* monoclinic Br3I3Mn2 [Pm]: r2SCAN+U+rVV10 shortest Mn–Br distance 2.60 angstrom, shortest Mn–I distance 2.92 angstrom
* monoclinic GaMg8Pd2 [Cm]: r2SCAN meta-GGA shortest Mg–Pd distance 2.66 angstrom, shortest Mg–Ga distance 2.76 angstrom
* orthorhombic Cu2F7Li3 [Cmc21]: r2SCAN meta-GGA shortest Cu–F distance 1.87 angstrom, shortest Li–F distance 1.90 angstrom
* LaRh6Sn4 [P-6m2]: r2SCAN meta-GGA shortest Rh–Sn distance 2.62 angstrom, shortest La–Sn distance 3.30 angstrom
* trigonal NbV8W3 [P3m1]: r2SCAN meta-GGA closest V–V contact distance 2.44 angstrom, shortest V–W distance 2.85 angstrom, shortest Nb–V distance 2.90 angstrom
* triclinic C17H10F6N2NiOS2 [P-1]: r2SCAN+rVV10 shortest C–S distance 1.71 angstrom, shortest N–Ni distance 1.83 angstrom
* Nb5V5Si6 [Pm]: r2SCAN meta-GGA closest V–V contact distance 2.47 angstrom, shortest V–Si distance 2.50 angstrom, shortest Nb–Si distance 2.55 angstrom
* monoclinic AtHO4Zn [Cc]: r2SCAN meta-GGA shortest O–H distance 0.97 angstrom, shortest At–O distance 1.91 angstrom, shortest Zn–O distance 1.92 angstrom
* monoclinic potassium terephthalate [P21/c]: r2SCAN+rVV10 shortest H–C distance 1.08 angstrom, shortest C–O distance 1.26 angstrom, closest C–C contact distance 1.39 angstrom, shortest K–O distance 2.62 angstrom
* hexagonal Ge3La5S [P63/mcm]: r2SCAN meta-GGA shortest La–S distance 2.91 angstrom, shortest La–Ge distance 3.17 angstrom
* hexagonal Bi3GaZr5 [P63/mcm]: r2SCAN meta-GGA shortest Zr–Ga distance 2.76 angstrom, closest Zr–Zr contact distance 2.97 angstrom, shortest Zr–Bi distance 3.04 angstrom
* NaTlS2O7 [P-1]: r2SCAN meta-GGA shortest S–O distance 1.44 angstrom, shortest Na–O distance 2.30 angstrom, shortest Tl–O distance 2.79 angstrom
* monoclinic SiYZn11 [C2/m]: r2SCAN meta-GGA closest Zn–Zn contact distance 2.51 angstrom, shortest Zn–Si distance 2.56 angstrom, shortest Y–Zn distance 3.10 angstrom
* tetragonal Ag2Zr3 [I4/mmm]: r2SCAN meta-GGA closest Ag–Ag contact distance 2.86 angstrom, shortest Zr–Ag distance 2.94 angstrom, closest Zr–Zr contact distance 3.12 angstrom
* rhombohedral Co2LaRu [R3m]: r2SCAN meta-GGA closest Co–Co contact distance 2.44 angstrom, shortest Co–Ru distance 2.45 angstrom, shortest La–Co distance 2.82 angstrom
* monoclinic CoF5Zn [C2/c]: r2SCAN+U shortest Co–F distance 1.84 angstrom, shortest Zn–F distance 1.97 angstrom
* monoclinic K2Li2Se4Zr [C2/m]: r2SCAN meta-GGA shortest Li–Se distance 2.47 angstrom, shortest Zr–Se distance 2.72 angstrom, shortest K–Se distance 3.34 angstrom
* Nb4W3Mo4 [C2/m]: r2SCAN meta-GGA shortest W–Mo distance 2.74 angstrom, shortest Nb–Mo distance 2.76 angstrom, closest W–W contact distance 2.78 angstrom
* SrLa2GaN [P4/mmm]: r2SCAN+rVV10 shortest La–N distance 2.53 angstrom, shortest Sr–N distance 2.57 angstrom, shortest Sr–Ga distance 3.57 angstrom
* C-type indium metaphosphate [Cc]: r2SCAN meta-GGA shortest P–O distance 1.48 angstrom, shortest In–O distance 2.10 angstrom
* tetragonal IrMgPtTi [I-4m2]: r2SCAN meta-GGA shortest Mg–Ir distance 2.71 angstrom, shortest Mg–Pt distance 2.71 angstrom, shortest Ti–Ir distance 2.71 angstrom
* AgCd2GaSe4 [Cm]: r2SCAN+rVV10 shortest Ga–Se distance 2.36 angstrom, shortest Cd–Se distance 2.56 angstrom, shortest Ag–Se distance 2.61 angstrom
* orthorhombic HS2Sb [Pnma]: r2SCAN+rVV10 shortest H–S distance 1.35 angstrom, shortest Sb–S distance 2.46 angstrom
* cubic Pt7Sc [Fm-3m]: r2SCAN meta-GGA closest Pt–Pt contact distance 2.80 angstrom, shortest Sc–Pt distance 2.80 angstrom